Simulation summary

amorphous In-Zn oxide (In:Zn = 2:1), In atom (with a share of the trapped electrons; neighbours O at 2.20, 2.26, 2.30 and 2.53 Å; nearest metal Zn at 2.80 Å; 2.45 Å from the defect) at interstitial H (charge -1; as a hydroxyl; nearest metals In at 2.4 Å, In at 2.7 Å, In at 2.7 Å, In at 2.8 Å and Zn at 2.8 Å) / r2SCAN ΔSCF (remark: not checked against measurements; a learned potential made the glass; the structure isn't a minimum in HSE06; it may ionize in a larger cell; metals trap two of the electrons, and in HSE06 such forms are almost never as stable as charge +1; without the cell's charged background, about 0.2 eV higher per unit of positive charge) / core-level In 3d binding-energy shift (relative to its element's mean in the defect-free film): -0.04 eV